Computed values

CrNbSi [P-62m, #189] was studied in PBEsol, where its density of states within about 0.2 eV of the Fermi energy equals 0.541 states/eV per atom.

The (001) facet of In2IrO6 [P4_2/mnm, #136] (4.9 Å slab) was studied in PBEsol, where its density of states within about 0.2 eV of the Fermi energy equals 0.703 states/eV per atom and its largest single-site spin moment (m_max) equals 0.000 Bohr magnetons.

Within PBEsol, the (100) facet of AlW [P4/nmm, #129] (13.0 Å slab) is found to have a density of states within about 0.2 eV of the Fermi energy of 0.535 states/eV per atom.

A (010) surface slab of Cu5Pd6Ge (thickness ≈ 13 Å, indices referred to the ordered cell) was studied in LDA, where its density of states within about 0.2 eV of the Fermi energy equals 0.308 states/eV per atom.

Within vdW-DF, a (100) film of HfAgZn (about 8 Å thick (on the ordered crystal's own axes), with Cu for the outermost Ag) is found to have a density of states within about 0.2 eV of the Fermi energy of 0.896 states/eV per atom.

A (100) film of PdNi4 (about 7 Å thick ({211} on the underlying cubic axes), with Pt for the outermost Ni) was studied in r2SCAN, where its density of states within about 0.2 eV of the Fermi energy equals 0.914 states/eV per atom, its degree of spin polarisation around EF equals -59.25 % and its largest single-site spin moment (m_max) equals 0.983 Bohr magnetons.

The (111) facet of Cu3Au-type Mn3Sb (6.5 Å slab) was studied in r²SCAN+rVV10, where its density of states within about 0.2 eV of the Fermi energy equals 0.786 states/eV per atom, its degree of spin polarisation around EF equals -60.74 % and its largest single-site spin moment (m_max) equals 4.107 Bohr magnetons.

Within HISS, Zr2TaMoC4 [R3m] is found to have a density of states within about 0.2 eV of the Fermi energy of 0.230 states/eV per atom.